Y3Co11B4 (P6/mmm): calculated and measured properties

### Net moment
| source | value | notes |
|---|---|---|
| lab | 0.24 μB | saturation moment per atom, Ce3Co11B4 type, 4.2 K, mean moment per Co atom |
| lab | 0.261 μB | saturation moment per atom |
| DFT (r2SCAN) | 0.577 μB/atom | calculated |